Sn4MgTe5 (space group #166), (11-20) slab, 4.4 Å thick layer; DFT-PBEsol; ionization energy: 4.9 eV